Relaxed structures from a DFT study of an Al vacancy near the interface of SiO2 on the polar faces of Al0.25Ga0.75N

They can include metastable forms and reference structures, such as a clean host or a free molecule. Learned potentials proposed many of the starting structures, and made any amorphous part.

A periodic cell (Al19Ga59H6N75O73Si33, charge -2, net moment 1 μB), relaxed in r2SCAN:
265
Lattice="11.4786 0 0 -0.4415 11.4701 0 0.8757 -0.6175 24.9292" pbc="T T T"
N 2.264 8.838 0.408
N 8.463 7.177 0.471
N 9.368 4.153 0.643
N 5.399 7.926 0.644
N 4.589 11.056 0.554
N 6.216 4.888 0.715
N 3.264 5.713 0.683
N 0.127 6.442 0.66
N 1.84 0.41 0.829
N 7.191 1.899 0.84
N 1.001 3.385 0.804
N 10.719 9.564 0.796
N 7.751 10.32 0.801
N 10.341 1.131 0.896
N 4.102 2.69 0.931
Ga 8.004 5.404 1.244
Ga 10.266 7.712 1.218
Ga 4.063 9.289 1.196
Ga 6.758 0.08 1.333
Ga 3.705 0.84 1.298
Ga 11.123 4.695 1.312
Al 4.99 6.171 1.347
Ga 1.882 7.029 1.256
Ga 7.189 8.512 1.294
Al 1.013 10.061 1.262
Al 0.56 1.653 1.44
Ga 8.979 2.391 1.385
Ga 2.749 3.969 1.397
Al 9.452 10.85 1.411
Ga 5.877 3.166 1.484
N 11.133 4.678 3.232
N 7.999 5.446 3.217
N 4.975 6.22 3.235
N 1.933 7.018 3.219
N 10.235 7.723 3.167
N 7.125 8.485 3.227
N 4.082 9.222 3.164
N 1.055 9.984 3.151
N 6.736 0.088 3.271
N 3.686 0.849 3.26
N 0.589 1.64 3.294
N 8.934 2.404 3.317
N 2.766 3.997 3.32
N 9.404 10.795 3.275
N 5.869 3.208 3.39
Al 5.385 7.989 3.84
Ga 10.748 9.493 3.838
Ga 1.908 0.312 3.871
Ga 10.285 1.122 3.906
Ga 4.076 2.655 3.93
Ga 0.988 3.441 3.922
Ga 9.367 4.211 3.911
Al 6.28 4.98 3.907
Al 3.21 5.765 3.861
Ga 0.13 6.478 3.91
Ga 8.489 7.222 3.879
Al 2.348 8.766 3.893
Ga 7.623 10.273 3.895
Ga 4.531 11.007 3.905
Ga 7.171 1.873 3.95
N 3.385 5.582 5.726
N 5.383 8.034 5.746
N 2.446 8.957 5.702
N 1.881 0.365 5.807
N 10.267 1.109 5.834
N 0.945 3.443 5.847
N 9.376 4.174 5.849
N 6.297 4.971 5.798
N 11.428 6.371 5.766
N 8.454 7.253 5.82
N 10.729 9.511 5.775
N 7.586 10.314 5.844
N 7.147 1.842 5.88
N 4.074 2.638 5.865
N 4.599 11.036 5.86
Ga 3.66 0.82 6.442
Ga 0.563 1.629 6.435
Ga 8.931 2.388 6.44
Al 11.127 4.703 6.422
Ga 10.29 7.71 6.403
Al 4.091 9.264 6.404
Ga 1.046 9.983 6.39
Ga 9.399 10.771 6.41
Al 6.738 0.095 6.462
Ga 5.853 3.19 6.472
Ga 2.714 3.937 6.455
Ga 8.059 5.464 6.492
Ga 5.002 6.276 6.509
Ga 7.134 8.509 6.472
N 11.133 4.637 8.311
N 4.16 9.219 8.328
N 9.385 10.768 8.347
N 6.724 0.104 8.357
N 3.634 0.865 8.413
N 0.593 1.582 8.378
N 8.931 2.375 8.36
N 5.827 3.218 8.433
N 2.779 3.879 8.378
N 8.004 5.428 8.449
N 10.218 7.751 8.355
N 7.094 8.474 8.44
N 1.011 10.074 8.376
N 5.052 6.233 8.488
N 1.909 6.914 8.83
Ga 2.359 8.75 8.842
Al 1.892 0.356 8.948
Ga 10.263 1.097 8.943
Al 4.085 2.653 8.934
Ga 11.532 6.439 8.892
Ga 7.17 1.897 9.013
Ga 0.99 3.394 9.017
Ga 9.38 4.155 9.012
Ga 3.288 5.623 9.036
Ga 10.709 9.506 8.983
Ga 7.611 10.272 8.975
Ga 4.531 11.011 8.99
Al 6.3 4.939 9.132
Ga 8.475 7.227 9.082
Al 5.385 7.999 9.14
N 4.057 2.687 10.788
Al 1.846 6.951 10.806
N 1.895 0.383 10.902
N 10.257 1.116 10.854
N 9.396 4.093 10.93
N 11.529 6.48 10.857
N 2.33 8.762 10.854
N 7.632 10.284 10.895
N 7.227 1.899 10.958
N 0.961 3.317 10.959
N 8.48 7.224 11.027
N 10.718 9.551 10.983
N 4.498 11.002 10.988
N 6.291 4.916 11.098
N 3.202 5.675 11.055
N 5.31 8.064 11.123
Ga 3.703 0.929 11.328
Ga 1.044 10.032 11.313
Ga 6.739 0.11 11.513
Al 0.506 1.56 11.509
Al 8.983 2.363 11.542
Ga 11.171 4.693 11.506
Ga 9.374 10.824 11.476
Ga 5.798 3.071 11.589
Ga 2.715 3.886 11.679
Ga 8.133 5.397 11.673
Ga 10.287 7.71 11.719
Ga 7.175 8.522 11.662
Al 3.912 9.31 11.695
Ga 4.93 6.205 11.802
O 11.719 1.013 13.144
O 5.22 2.087 13.096
O 9.283 2.141 13.243
H 2.742 3.63 13.186
H 10.431 7.902 13.233
O 2.996 9.603 13.228
O 6.921 -0.115 13.283
O 11.384 5.071 13.268
O 8.694 5.27 13.401
O 7.549 8.899 13.429
O 5.038 6.13 13.645
O 9.108 11.046 13.667
Si 10.302 1.098 13.917
Si 7.539 10.397 13.997
Si 10.094 5.219 14.195
Si 5.317 2.292 14.693
Si 3.163 9.238 14.804
O 6.448 3.465 14.905
Si 4.248 6.32 15.031
O 3.358 7.661 14.979
O 3.819 2.637 15.224
O 3.122 5.157 15.237
O 10.141 6.536 15.192
O 4.515 10.008 15.18
O 10.191 3.998 15.263
O 10.652 1.451 15.462
O 5.768 1.033 15.597
O 7.084 10.502 15.555
O 1.225 3.205 15.679
Si 2.769 3.699 15.829
O 1.92 9.592 15.818
Si 5.558 10.949 15.942
Si 11.131 2.931 15.992
O 7.861 5.538 16.02
Si 7.229 4.026 16.2
Si 9.041 6.652 16.348
O 5.212 6.445 16.377
O 8.697 8.245 16.589
O 10.936 9.71 16.703
O 8.247 2.93 16.824
Si 1.009 9.434 17.155
O 6.083 4.188 17.346
O 3.035 3.785 17.407
Si 9.499 9.397 17.419
O 5.226 10.662 17.486
O 10.749 3.017 17.583
Si 5.712 5.709 17.753
O 9.595 6.192 17.805
O 8.589 10.711 17.758
O 1.097 7.976 17.922
Si 9.214 2.93 18.135
O 1.5 10.572 18.229
O 7.031 6.259 18.581
Si 3.193 4.634 18.748
O 4.469 5.639 18.775
O 1.902 5.587 18.935
O 9.937 8.903 18.907
Si 5.513 -0.383 19.024
O 9.068 1.571 18.981
Si 8.555 5.768 18.976
Si 8.555 0.052 19.108
O 4.544 0.922 19.142
O 8.738 4.155 19.106
Si 1.447 7.101 19.267
O 6.993 0.08 19.436
Si 1.754 -0.339 19.748
O 3.426 3.47 19.833
O 4.549 9.761 19.828
O 2.137 1.22 19.939
O 2.673 7.868 19.987
Si 3.62 1.89 20.082
Si 10.056 9.828 20.242
O 11.266 10.885 20.184
O 9.011 6.494 20.34
O 11.674 6.864 20.297
O 8.752 10.753 20.387
Si 3.34 9.146 20.724
O 2.233 10.324 20.799
Si 10.299 7.114 21.105
O 10.211 8.707 21.371
O 4.353 1.922 21.512
O 5.749 -0.265 22.087
O 3.659 8.672 22.248
Si 5.237 1.158 22.602
O 10.165 6.457 22.612
O 6.161 8.627 23.112
O 5.332 4.164 23.21
O 11.478 4.247 23.245
O 1.551 7.309 23.185
O 10.175 1.911 23.334
O 8.763 4.093 23.324
O 2.74 4.712 23.291
O 1.523 0.875 23.445
O 6.447 1.924 23.363
O 7.407 6.255 23.358
O 8.174 -0.568 23.525
O 4.686 6.592 23.491
O 8.741 8.333 23.513
Si 2.677 8.385 23.533
Ga 5.99 10.355 23.521
O 1.977 9.869 23.618
O 10.307 10.364 23.57
O 4.098 0.667 23.719
Ga 7.007 3.714 23.714
Ga 1.169 5.569 23.652
Si 8.959 6.75 23.669
Si 10.189 3.454 23.761
Si 4.188 5.069 23.817
Si 6.148 7.229 23.803
Ga 11.259 0.599 23.857
Si 2.687 -0.054 24.005
Si 8.841 9.86 23.965
H 8.022 1.255 24.744
H 1.906 2.75 24.708
H 11.539 9.037 24.705
H 5.071 2.116 24.849

A periodic cell (Al19Ga59H6N75O73Si33, charge -1), relaxed in r2SCAN:
265
Lattice="11.4786 0 0 -0.4415 11.4701 0 0.8757 -0.6175 24.9292" pbc="T T T"
N 2.267 8.832 0.42
N 8.461 7.19 0.458
N 9.37 4.159 0.647
N 5.397 7.93 0.649
N 4.6 11.06 0.564
N 6.213 4.894 0.714
N 3.265 5.718 0.694
N 0.132 6.454 0.658
N 1.857 0.408 0.84
N 1.032 3.372 0.782
N 10.724 9.572 0.807
N 7.759 10.33 0.817
N 10.347 1.145 0.927
N 7.214 1.909 0.873
N 4.119 2.687 0.933
Ga 11.154 4.681 1.237
Ga 7.999 5.422 1.218
Ga 10.259 7.719 1.192
Ga 4.065 9.293 1.201
Ga 6.764 0.086 1.339
Ga 3.72 0.842 1.306
Ga 1.887 7.023 1.272
Ga 7.181 8.523 1.286
Al 1.024 10.06 1.264
Al 0.582 1.652 1.443
Ga 8.997 2.413 1.416
Ga 2.771 3.969 1.405
Al 4.99 6.176 1.359
Al 9.459 10.857 1.421
Ga 5.886 3.177 1.49
N 11.19 4.648 3.158
N 8.007 5.478 3.194
N 4.987 6.224 3.244
N 10.225 7.723 3.159
N 7.115 8.512 3.225
N 4.075 9.218 3.173
N 1.063 9.977 3.16
N 6.751 0.104 3.286
N 3.706 0.844 3.27
N 0.616 1.633 3.304
N 2.793 3.98 3.323
N 1.913 6.991 3.266
N 9.419 10.802 3.295
N 8.973 2.454 3.391
N 5.893 3.214 3.4
Ga 9.424 4.3 3.831
Ga 0.094 6.435 3.788
Al 5.38 7.989 3.846
Ga 10.765 9.487 3.828
Ga 1.935 0.3 3.876
Ga 10.322 1.128 3.901
Ga 7.188 1.888 3.942
Ga 4.103 2.649 3.946
Ga 1.034 3.427 3.915
Al 6.298 4.99 3.912
Ga 8.461 7.258 3.869
Al 2.346 8.752 3.916
Ga 7.63 10.286 3.902
Ga 4.541 10.998 3.91
Al 3.238 5.735 3.957
N 9.743 4.884 5.686
N 10.917 6.098 5.653
N 2.427 8.928 5.723
N 1.915 0.343 5.816
N 10.343 1.081 5.846
N 6.405 4.96 5.803
N 3.377 5.587 5.761
N 8.387 7.37 5.817
N 5.373 8.03 5.75
N 10.76 9.457 5.779
N 7.179 1.838 5.886
N 4.151 2.583 5.88
N 1.049 3.392 5.855
N 7.607 10.348 5.862
N 4.612 11.002 5.868
Ga 2.85 3.949 6.446
Ga 10.167 7.738 6.441
Al 4.076 9.234 6.413
Ga 1.072 9.979 6.42
Ga 9.433 10.709 6.435
Al 6.724 0.072 6.479
Ga 3.695 0.797 6.464
Ga 0.65 1.6 6.48
Ga 8.912 2.058 6.546
Ga 5.892 3.213 6.486
Ga 8.072 5.596 6.505
Ga 4.964 6.243 6.479
Ga 7.073 8.562 6.497
Al 11.362 4.584 6.581
N 4.182 9.216 8.341
N 6.76 0.109 8.375
N 3.671 0.851 8.433
N 0.65 1.562 8.42
N 8.985 2.374 8.375
N 5.872 3.217 8.443
N 2.825 3.859 8.389
N 11.21 4.609 8.395
N 10.249 7.748 8.374
N 1.042 10.074 8.396
N 9.431 10.757 8.371
N 8.055 5.437 8.451
N 5.087 6.23 8.488
N 7.114 8.487 8.466
N 1.917 6.901 8.825
Al 4.125 2.639 8.947
Ga 2.38 8.741 8.858
Al 1.951 0.332 9.024
Ga 10.339 1.072 8.999
Ga 7.182 1.9 9.05
Ga 9.419 4.168 9.032
Ga 3.317 5.619 9.016
Ga 0.073 6.443 8.959
Ga 7.648 10.276 9.01
Ga 4.556 11.003 9.021
Ga 1.08 3.354 9.092
Al 6.329 4.946 9.135
Ga 8.493 7.243 9.117
Ga 10.774 9.508 9.054
Al 5.401 7.992 9.152
N 4.097 2.692 10.791
Al 1.887 6.941 10.814
N 2.372 8.741 10.841
N 10.302 1.106 10.892
N 9.432 4.085 10.937
N 11.562 6.475 10.899
N 7.686 10.283 10.925
N 1.966 0.372 10.977
N 7.266 1.901 10.981
N 1.003 3.296 11.017
N 3.237 5.67 11.043
N 4.542 11.006 11.016
N 6.326 4.916 11.1
N 8.514 7.231 11.051
N 5.334 8.066 11.147
N 10.801 9.554 11.052
Ga 3.778 0.957 11.441
Ga 6.785 0.103 11.534
Ga 11.209 4.678 11.542
Ga 1.154 10.019 11.496
Ga 9.428 10.808 11.538
Al 0.559 1.533 11.574
Al 9.024 2.358 11.572
Ga 5.824 3.074 11.599
Ga 2.767 3.893 11.695
Ga 8.16 5.396 11.678
Ga 7.197 8.523 11.688
Al 3.928 9.317 11.682
Ga 4.954 6.198 11.809
Ga 10.326 7.712 11.765
O 5.157 2.022 13.071
O 11.732 0.954 13.191
H 2.807 3.667 13.203
O 2.791 9.714 13.154
O 6.962 -0.072 13.304
O 9.32 2.125 13.266
O 11.399 5.061 13.3
H 10.445 7.892 13.28
O 8.707 5.248 13.397
O 7.533 8.906 13.456
O 5.035 6.063 13.648
O 9.112 11.027 13.732
Si 10.315 1.074 13.967
Si 7.527 10.399 14.039
Si 10.096 5.21 14.211
Si 5.269 2.286 14.675
Si 3.073 9.277 14.723
O 6.429 3.438 14.836
O 3.332 7.697 14.76
Si 4.197 6.348 14.992
O 4.45 10.051 15
O 3.784 2.69 15.19
O 10.127 6.534 15.192
O 10.16 3.99 15.273
O 3.056 5.21 15.251
O 10.651 1.448 15.505
O 5.695 1.033 15.596
O 6.993 10.481 15.575
O 1.19 3.227 15.692
Si 2.731 3.735 15.828
O 1.909 9.576 15.822
Si 5.453 10.934 15.894
Si 11.103 2.941 16.024
O 7.804 5.57 15.957
Si 7.176 4.056 16.136
Si 8.996 6.662 16.32
O 5.119 6.538 16.359
O 8.672 8.259 16.549
O 10.931 9.689 16.669
O 8.184 2.977 16.799
O 5.992 4.242 17.236
Si 0.989 9.42 17.159
O 3.008 3.786 17.402
Si 9.49 9.4 17.38
O 5.008 10.597 17.402
O 10.686 3.039 17.602
Si 5.641 5.751 17.705
O 8.609 10.737 17.687
O 9.526 6.189 17.78
O 1.083 7.96 17.912
Si 9.136 2.955 18.122
O 1.465 10.559 18.235
O 6.968 6.278 18.535
Si 3.158 4.629 18.748
O 4.422 5.649 18.752
Si 5.422 -0.419 18.948
O 8.965 1.585 18.943
O 1.856 5.568 18.949
O 9.909 8.912 18.874
Si 8.506 0.047 19.026
Si 8.483 5.782 18.954
O 4.503 0.915 19.114
O 8.653 4.17 19.1
O 6.933 0.002 19.268
Si 1.407 7.087 19.267
Si 1.71 -0.346 19.755
O 3.403 3.461 19.826
O 4.484 9.754 19.808
O 2.112 1.207 19.952
O 2.629 7.844 20.002
Si 3.596 1.88 20.073
Si 9.998 9.843 20.209
O 11.213 10.897 20.174
O 8.944 6.515 20.314
O 11.615 6.877 20.275
O 8.687 10.763 20.323
Si 3.292 9.133 20.721
O 2.172 10.299 20.808
Si 10.237 7.131 21.074
O 10.135 8.725 21.344
O 4.346 1.909 21.497
O 5.77 -0.259 22.073
O 3.647 8.675 22.242
Si 5.239 1.158 22.587
O 10.128 6.467 22.581
O 6.147 8.638 23.124
O 5.324 4.173 23.215
O 1.541 7.32 23.187
O 10.179 1.912 23.343
O 8.755 4.094 23.331
O 11.467 4.266 23.261
O 2.735 4.714 23.301
O 6.44 1.929 23.361
O 7.394 6.264 23.358
O 8.181 -0.55 23.548
O 1.529 0.874 23.469
O 4.672 6.603 23.501
O 8.727 8.349 23.523
Si 2.68 8.382 23.535
Ga 5.997 10.37 23.518
Ga 1.171 5.584 23.639
O 1.98 9.865 23.641
O 10.318 10.368 23.599
O 4.108 0.657 23.714
Ga 6.998 3.715 23.709
Si 8.944 6.765 23.656
Si 10.181 3.458 23.76
Si 4.183 5.076 23.824
Si 6.137 7.237 23.807
Ga 11.264 0.606 23.873
Si 2.698 -0.057 24.014
Si 8.845 9.872 23.978
H 1.962 2.711 24.688
H 11.543 9.057 24.717
H 8.068 1.269 24.776
H 5.093 2.107 24.85

A periodic cell (Al19Ga59H6N75O73Si33, charge -1), relaxed in r2SCAN:
265
Lattice="11.4786 0 0 -0.4415 11.4701 0 0.8757 -0.6175 24.9292" pbc="T T T"
N 2.286 8.832 0.419
N 8.482 7.17 0.473
N 4.612 11.058 0.56
N 9.389 4.149 0.659
N 6.232 4.886 0.725
N 3.282 5.712 0.696
N 0.148 6.439 0.678
N 5.417 7.926 0.654
N 1.866 0.411 0.839
N 7.212 1.898 0.85
N 1.022 3.384 0.816
N 10.739 9.56 0.81
N 7.774 10.319 0.817
N 10.362 1.126 0.907
N 4.122 2.689 0.933
Ga 8.021 5.4 1.245
Ga 10.283 7.708 1.215
Ga 4.086 9.292 1.193
Ga 6.78 0.078 1.336
Ga 3.731 0.841 1.298
Ga 11.143 4.69 1.317
Ga 1.905 7.026 1.258
Ga 7.209 8.509 1.294
Al 1.035 10.061 1.257
Al 0.582 1.65 1.444
Ga 9.001 2.386 1.392
Ga 2.772 3.968 1.405
Al 5.009 6.17 1.354
Al 9.474 10.848 1.421
Ga 5.897 3.165 1.489
N 11.157 4.677 3.249
N 8.023 5.445 3.227
N 5 6.222 3.244
N 1.957 7.014 3.238
N 10.26 7.721 3.179
N 7.153 8.482 3.237
N 4.108 9.223 3.173
N 1.081 9.983 3.159
N 6.764 0.086 3.281
N 3.713 0.849 3.266
N 0.614 1.637 3.303
N 8.961 2.4 3.331
N 2.789 3.993 3.329
N 9.432 10.792 3.29
N 5.894 3.206 3.398
Al 5.413 7.986 3.844
Ga 10.774 9.494 3.843
Ga 1.936 0.315 3.865
Ga 10.313 1.119 3.917
Ga 4.101 2.655 3.936
Ga 1.017 3.434 3.929
Ga 9.385 4.208 3.912
Al 6.3 4.979 3.912
Al 3.246 5.754 3.899
Ga 0.157 6.477 3.877
Ga 8.511 7.219 3.88
Al 2.377 8.768 3.866
Ga 7.65 10.271 3.904
Ga 4.559 11.012 3.904
Ga 7.195 1.872 3.955
N 3.384 5.614 5.746
N 2.476 8.991 5.702
N 1.919 0.351 5.808
N 6.328 4.971 5.808
N 11.397 6.361 5.758
N 8.489 7.246 5.834
N 5.415 8.03 5.756
N 10.759 9.508 5.789
N 10.303 1.105 5.851
N 7.177 1.84 5.89
N 4.104 2.633 5.874
N 0.98 3.434 5.86
N 9.402 4.184 5.858
N 7.617 10.311 5.86
N 4.618 11.032 5.866
Al 11.157 4.668 6.45
Ga 10.299 7.74 6.445
Al 4.145 9.267 6.432
Ga 1.051 10.001 6.43
Ga 9.426 10.772 6.436
Al 6.767 0.091 6.476
Ga 3.688 0.823 6.461
Ga 0.599 1.619 6.462
Ga 8.962 2.38 6.452
Ga 5.88 3.189 6.479
Ga 2.756 3.969 6.453
Ga 8.078 5.462 6.511
Ga 4.998 6.264 6.506
Ga 7.16 8.512 6.491
N 11.16 4.633 8.33
N 4.184 9.222 8.344
N 6.753 0.1 8.372
N 3.662 0.864 8.424
N 0.632 1.569 8.404
N 8.962 2.369 8.371
N 5.854 3.218 8.437
N 2.801 3.88 8.38
N 10.25 7.763 8.389
N 1.045 10.081 8.393
N 9.426 10.759 8.374
N 8.031 5.432 8.465
N 5.072 6.237 8.493
N 7.12 8.476 8.456
N 1.913 6.916 8.809
Al 4.109 2.652 8.937
Ga 0.065 6.431 8.923
Ga 2.381 8.76 8.873
Al 1.937 0.353 9.016
Ga 10.297 1.092 8.969
Ga 7.195 1.898 9.023
Ga 1.024 3.382 9.034
Ga 9.401 4.148 9.026
Ga 3.307 5.626 9.028
Ga 7.647 10.274 8.998
Ga 4.555 11.023 9.018
Al 6.318 4.941 9.136
Ga 8.497 7.232 9.104
Ga 10.763 9.519 9.053
Al 5.408 7.999 9.154
N 4.078 2.705 10.78
Al 1.871 6.95 10.828
N 2.363 8.747 10.845
N 10.289 1.112 10.876
N 9.419 4.091 10.938
N 11.558 6.477 10.884
N 7.676 10.284 10.917
N 1.959 0.384 10.97
N 7.248 1.905 10.97
N 0.983 3.309 10.976
N 3.222 5.682 11.043
N 8.509 7.233 11.044
N 4.529 11.015 11.011
N 6.31 4.92 11.1
N 5.329 8.072 11.144
N 10.797 9.563 11.054
Ga 3.771 0.971 11.446
Ga 6.779 0.109 11.522
Al 0.54 1.545 11.548
Ga 11.191 4.677 11.524
Ga 1.145 10.036 11.498
Ga 9.419 10.82 11.519
Al 9.009 2.36 11.558
Ga 5.812 3.074 11.582
Ga 2.74 3.894 11.667
Ga 8.15 5.399 11.669
Ga 10.316 7.719 11.744
Ga 7.198 8.528 11.684
Al 3.925 9.329 11.68
Ga 4.949 6.205 11.808
O 5.125 2.014 13.054
O 2.779 9.722 13.15
O 11.721 0.978 13.175
H 2.763 3.683 13.181
O 6.948 -0.074 13.294
O 9.3 2.13 13.255
O 11.387 5.074 13.281
H 10.453 7.881 13.263
O 8.693 5.259 13.391
O 7.532 8.909 13.453
O 5.018 6.067 13.645
O 9.104 11.034 13.723
Si 10.303 1.084 13.95
Si 7.522 10.406 14.029
Si 10.084 5.218 14.197
Si 5.248 2.28 14.659
Si 3.061 9.277 14.719
O 6.411 3.431 14.817
O 3.307 7.695 14.751
Si 4.179 6.35 14.988
O 4.447 10.036 14.992
O 3.765 2.691 15.173
O 3.041 5.209 15.247
O 10.116 6.538 15.183
O 10.155 3.995 15.255
O 10.638 1.452 15.491
O 5.671 1.028 15.581
O 6.985 10.489 15.566
O 1.178 3.228 15.687
Si 2.718 3.733 15.823
O 1.903 9.581 15.822
O 7.791 5.569 15.943
Si 5.444 10.931 15.883
Si 11.09 2.942 16.012
Si 7.16 4.055 16.116
Si 8.983 6.66 16.309
O 5.101 6.543 16.355
O 8.662 8.257 16.543
O 10.925 9.683 16.665
O 8.17 2.977 16.779
O 5.977 4.241 17.216
Si 0.983 9.417 17.158
O 3 3.778 17.397
Si 9.482 9.396 17.374
O 4.999 10.595 17.392
O 10.669 3.041 17.589
Si 5.628 5.748 17.696
O 8.601 10.732 17.678
O 9.512 6.183 17.769
O 1.08 7.955 17.908
Si 9.119 2.952 18.104
O 1.455 10.554 18.238
O 6.955 6.273 18.525
Si 3.148 4.619 18.744
O 4.413 5.638 18.747
Si 5.414 -0.426 18.939
O 8.95 1.581 18.925
O 1.847 5.559 18.944
Si 8.47 5.776 18.944
O 9.9 8.908 18.868
Si 8.498 0.043 19.016
O 4.494 0.906 19.109
O 8.633 4.163 19.085
O 6.925 -0.006 19.26
Si 1.401 7.08 19.262
Si 1.704 -0.357 19.761
O 3.393 3.451 19.822
O 4.478 9.745 19.799
O 2.108 1.195 19.964
O 2.626 7.833 19.998
Si 3.592 1.871 20.075
Si 9.987 9.836 20.206
O 11.209 10.882 20.183
O 8.937 6.5 20.306
O 11.608 6.878 20.27
O 8.681 10.763 20.313
Si 3.29 9.121 20.716
O 2.169 10.284 20.809
Si 10.227 7.12 21.07
O 10.109 8.713 21.339
O 4.356 1.904 21.492
O 5.78 -0.265 22.071
O 3.651 8.662 22.236
Si 5.252 1.154 22.584
O 10.132 6.453 22.575
O 6.159 8.628 23.123
O 5.343 4.165 23.219
O 1.553 7.308 23.207
O 8.777 4.093 23.347
O 11.483 4.26 23.26
O 2.751 4.704 23.309
O 6.456 1.924 23.354
O 10.194 1.908 23.352
O 7.406 6.248 23.367
O 8.198 -0.569 23.538
O 1.542 0.873 23.46
O 4.689 6.595 23.506
O 8.741 8.325 23.541
Si 2.691 8.377 23.536
Ga 6.012 10.363 23.512
O 1.996 9.862 23.643
O 10.33 10.351 23.585
O 4.122 0.656 23.713
Ga 7.018 3.709 23.715
Ga 1.185 5.568 23.66
Si 8.96 6.74 23.667
Si 10.204 3.452 23.773
Si 4.2 5.068 23.826
Si 6.154 7.229 23.81
Ga 11.278 0.59 23.861
Si 2.709 -0.057 24.011
Si 8.861 9.854 23.977
H 1.926 2.75 24.721
H 11.555 9.036 24.719
H 8.047 1.254 24.754
H 5.092 2.114 24.85
